With PET-MAD-S 1.6 (machine-learned potential), we obtain for PbN3Br in Pnma (remark: without LO-TO splitting) a maximum zone-center phonon frequency (no LO-TO splitting) of 2145 cm⁻¹.
Calculations on InGa₃As₂Sb₂ in #35 with r2SCAN+rVV10 yield a calculated HOMO-LUMO energy gap ΔEHL of 0.060 eV.
With DFT-HSE06, we obtain for a Ga-for-Al substitution (site 2 of 2) in La₉Al₃N₂ in #164 (1 out of 6) (remark: doubtful: it includes the strain energy of another functional's geometry) a ΔE_sub of -0.3 eV.
Calculations on a neutral B interstitial defect in Zr₃Pt₄Si₄ in #71 (calculated in a cell of 33 atoms) with DFT-r2SCAN yield an electronic DOS in a window of about ±0.4 eV centered on the Fermi energy of 0.327 states/eV per atom.